Simulation summary

compound	symmetry	system	theory	remark	result
RuS4Si	No. 65	-	LAK	doubtful: it includes the strain energy of another functional's geometry	formation energy -0.29 eV per atom
GeSi2	No. 156	uniaxially strained by +1% along [0001]	DFT (LDA)	-	mean electron effective mass 0.26 electron masses